Computed values

## NiAs-type manganese(II) oxide (No. 194)
r2SCAN+U results
formation energy from the elements: -1.87 eV/atom
measured: MnO (cubic, Fm-3m): formation enthalpy = -385 kJ/mol (298 K)

## InCoLaO$_{5}$ (No. 2)
r2SCAN+U results
largest atom-resolved magnetic moment: 1.20 μB
spontaneous magnetization: 0.00 T
E(lowest non-FM order) − E(FM): -4 meV per magnetic atom